First-principles data

monoclinic ZrO2 (space group P21/c), Si on Zr's site next to Si on Zr's site, charge +1, spin 1/2, about C1 symmetry, nucleus: Zr with 7 O at 2.05 to 2.26 Å, 2.21 Å from the atom with the most spin
functional: DD-PBE0 on HSE06 geometries
remark: the isotropic part is numerically unsure by about 3 MHz; the isotropic part lacks core polarization
⁹¹Zr Fermi contact term A$_{iso}$: 10.4 MHz

HfZrO4 (space group Pc), N on O's site next to Ta on Hf's site, polar orthorhombic phase, Hf and Zr in alternate (001) planes, charge -1, spin 1/2, on the O site with 2 Hf and 2 Zr at a mean 2.19 Å, about C1 symmetry, nucleus: Zr with 6 O at 2.07 to 2.28 Å and 1 N at 2.09 Å, 3.42 Å from the atom with the most spin
functional: DD-PBE0 on HSE06 geometries
remark: hardly checked against measurements for such a metal; the isotropic part is numerically unsure by about 3 MHz; the isotropic part lacks core polarization
⁹¹Zr Fermi contact term A$_{iso}$: -7.10 MHz

monoclinic HfO$_2$ (space group P2$_1$/c, no. 14), zirconium substitutional on hafnium paired with an indium substitutional on hafnium, charge +1, spin 1, about C1 symmetry, nucleus: Zr with 7 O at 2.04 to 2.22 Å, part of the defect, 2.15 Å from the atom with the most spin
functional: DD-PBE0 on HSE06 geometries
remark: the isotropic part is numerically unsure by about 3 MHz; the isotropic part lacks core polarization
⁹¹Zr Fermi contact term A$_{iso}$: 5.51 MHz

zircon (ZrSiO$_4$), oxygen vacancy paired with a phosphorus substitutional on silicon, charge 0, spin 1/2, about Cs symmetry, nucleus: Zr with 7 O at 2.15 to 2.29 Å, with the most spin
functional: DD-PBE0 on HSE06 geometries
remark: hardly checked against measurements for such a metal; much of the isotropic part may be the PAW potential's error; the isotropic part is numerically unsure by about 3 MHz; the orbital term is left out, and may be large; the isotropic part lacks core polarization
⁹¹Zr Fermi contact term A$_{iso}$: 49.6 MHz